Simulation summary

Hf7ZrO16 [I-4m2, #119] by an optimally tuned hybrid with spin-orbit coupling -> calculated bandgap energy 6.90 eV
Al15Sn8MoO32 [P1, #1] by DFT-HSE06 -> calculated bandgap energy 1.62 eV